Cs2AuSb (space group Cmcm, No. 63), As substituting for Sb, 1 in every 8 substituted by MACE-MPA-0 (machine-learned potential) -> energy of substitution 0.12 eV
MgCu2SiS2Se2 (space group Fmm2), In substituting for Si, 1 in 4 by GGA-PBEsol -> energy of substitution 0.65 eV
IrNi6Cu (space group P4/mmm), Fe substituting for Ni (next to 4 Ir and 8 Ni), 1 in 24 by SevenNet-0 (machine-learned potential) -> energy of substitution -0.03 eV
Au2Cu (space group I4/mmm, No. 139), Cd substituting for Au, 1 in every 18 substituted by vdW-DF3-opt1 (remark: doubtful: it includes the strain energy of another functional's geometry) -> energy of substitution -0.23 eV
W3MoS5Te3 (space group P1, No. 1), Sb substituting for S (site 4 of 5), 1 in every 10 substituted by PET-MAD-S 1.6+D3(BJ) (machine-learned potential) -> energy of substitution 1.82 eV
In5N2PAs2 (space group Cm, No. 8), Sb substituting for As, 1 in every 6 substituted by r2SCAN+SOC (remark: doubtful: it includes the strain energy of another functional's geometry) -> energy of substitution 0.85 eV
γ-TaNO, Re substituting for Ta (next to 3 N and 3 O), 1 in every 12 substituted by r²SCAN (remark: doubtful: two programs disagree under PBEsol) -> energy of substitution 5.51 eV
alpha-SnO (space group P4/nmm), Lu substituting for Sn, 1 in 16 by SevenNet-l3i5 (machine-learned potential) (remark: doubtful: it includes the strain energy of another functional's geometry) -> energy of substitution -3.41 eV
Mn2Ni9Sb (space group P4/mmm, No. 123), Si substituting for Sb, 1 in every 4 substituted by SevenNet-l3i5 (machine-learned potential) -> energy of substitution -1.12 eV
Mg2Ir5ZnB2 (space group P4/mbm, No. 127), Pd substituting for Ir (14-fold site), 1 in every 20 substituted by HSE (remark: doubtful: it includes the strain energy of another functional's geometry) -> energy of substitution -0.28 eV
CaMg14Hf (space group P-6m2, No. 187), Li substituting for Mg (next to 2 Ca and 10 Mg), 1 in every 28 substituted by r²SCAN -> energy of substitution 0.00 eV
CuSbTe (space group P2_13, No. 198), Cl substituting for Te, 1 in every 8 substituted by GGA-PBEsol -> energy of substitution -0.08 eV
Ca3SiO (space group Imma, No. 74), Te substituting for Si, 1 in every 6 substituted by PET-OMat-S (machine-learned potential) -> energy of substitution -0.75 eV
W2B (space group I4/mcm, No. 140), Y substituting for W, 1 in every 16 substituted by r²SCAN -> energy of substitution 2.01 eV
layered hexagonal MgMoN2, Sb substituting for Mg, 1 in every 8 substituted by HSE (remark: doubtful: it includes the strain energy of another functional's geometry) -> energy of substitution 7.99 eV
Ti4N2AsSb (space group P-6m2, No. 187), Si substituting for As, 1 in every 4 substituted by OFR2 (remark: doubtful: it includes the strain energy of another functional's geometry) -> energy of substitution 1.00 eV